First-principles data

4H-SiC (P63mc), Mg on Si's site next to Si on C's site, on the quasi-cubic site of C and the quasi-cubic site of Si, net spin 0 μB at charge 0 and 1 μB at charge -1 | HSE06 + one-dimensional multiphonon theory (remark: other routes probably dominate; such values missed their lab check badly, and real capture can be far faster) | hole capture cross-section σ$_{p}$ at 150 K via direct multiphonon emission, defect charge q = -1 before capture: 3.4e-21 cm² | hole capture cross-section σ$_{p}$ at 450 K via direct multiphonon emission, defect charge q = -1 before capture: 6.8e-21 cm² | hole capture coefficient C$_{p}$ at 300 K by direct multiphonon capture, initial charge state -1: 3.4e-14 cm³/s | E$_{a}$ of the hole-capture cross-section σ$_{p}$(T) around 300 K (initial charge state q = -1): 0.02 eV